First-principles data

At the HSE06 on r2SCAN geometries level, an In atom (bonded to 5 O at 2.05 to 2.22 Å) in In-Ga-O in the amorphous phase (In:Ga at. ratio 3:1) (quenched sample no. 8, free of defects) (remark: such values missed their lab check, which had only other elements; a learned potential made the glass) shows a quadrupole coupling C_Q of ¹¹⁵In of -212 MHz.
At the HSE06 on r2SCAN geometries level, an In atom (bonded to 6 O; to 5 O without the defect; 2.70 Å from the defect) at interstitial H (charge +1; as a hydroxyl; nearest metals Zn at 2.5 Å, Zn at 2.5 Å, In at 2.7 Å, In at 2.7 Å and In at 2.8 Å) in In-Zn-O in the amorphous phase (In:Zn at. ratio 5:1) (remark: such values missed their lab check, which had only other elements; a learned potential made the glass) shows a quadrupole coupling C_Q of ¹¹⁵In of 223 MHz.
According to HSE06 on r2SCAN geometries, an In atom (bonded to 5 O at 2.06 to 2.24 Å) (the lower in coupling of 2 such) in In-Zn-O in the amorphous phase (In:Zn at. ratio 2:1) (quenched sample no. 8, free of defects) (remark: such values missed their lab check, which had only other elements; a learned potential made the glass) has a quadrupole coupling C_Q of ¹¹⁵In of -172 MHz.
According to HSE06 on r2SCAN geometries, an In atom (bonded to 5 O; 3.53 Å from the defect) at interstitial H (charge -1; as H on metal; nearest metals In at 1.9 Å, In at 2.0 Å, Ga at 3.2 Å, Ga at 3.2 Å and In at 3.5 Å) in In-Ga-O in the amorphous phase (In:Ga at. ratio 1:2) (remark: such values missed their lab check, which had only other elements; a learned potential made the glass; usually not the lowest form at this charge; includes a lasting rearrangement of the glass; the sign means little, as η is near 1) has a quadrupole coupling C_Q of ¹¹⁵In of -304 MHz.